Simulation summary

r²SCAN+rVV10 run on CoCu2GeAs3 (No. 2) finished: atomic volume = 15.7 Å^3/atom